First-principles data

Nb2PtSn (P4/mmm)
functional: r2SCAN
formation energy from the elements: -0.41 eV atom⁻¹

AuBi2 (Pa-3)
functional: r2SCAN+rVV10
formation energy from the elements: 0.00 eV atom⁻¹

Cu3MnS4 (P-43m)
functional: r2SCAN
formation energy from the elements: -0.46 eV atom⁻¹

C19H13Cl2NO2S (P-1)
functional: r2SCAN+rVV10
formation energy from the elements: -0.09 eV atom⁻¹

Co2Ni4Cu (R-3m)
functional: r2SCAN
formation energy from the elements: 0.02 eV atom⁻¹

SrCm2F8 (C2/m)
functional: r2SCAN
formation energy from the elements: -4.21 eV atom⁻¹

LaMn3Ga4O12 (Im-3)
functional: r2SCAN+U
formation energy from the elements: -2.34 eV atom⁻¹

Hf4Ru2In5 (P2/m)
functional: r2SCAN
formation energy from the elements: -0.42 eV atom⁻¹

La2PdPt2 (Immm)
functional: r2SCAN
formation energy from the elements: -1.10 eV atom⁻¹

CaMg2AsP (P3m1)
functional: r2SCAN
formation energy from the elements: -1.14 eV atom⁻¹

YMn2AlC (Cmcm)
functional: r2SCAN
formation energy from the elements: -0.27 eV atom⁻¹

Mg3Hf2Ni2 (Cmmm)
functional: r2SCAN
formation energy from the elements: -0.26 eV atom⁻¹

Sc3CAs (Cmcm)
functional: r2SCAN
formation energy from the elements: -1.02 eV atom⁻¹

Sc3Ni8Sn (P3m1)
functional: r2SCAN
formation energy from the elements: -0.42 eV atom⁻¹

NaAg2PtCl8 (P2/m)
functional: r2SCAN+rVV10
formation energy from the elements: -0.90 eV atom⁻¹

Hf3VGa2N2 (P3m1)
functional: r2SCAN
formation energy from the elements: -1.09 eV atom⁻¹